{"compound": "Co2Si", "space_group": "Fm-3m", "system": "nonmagnetic calculation", "method": "LDA", "remark": "doubtful", "DOS within ~0.4 eV of EF [states/eV per atom]": 1.302}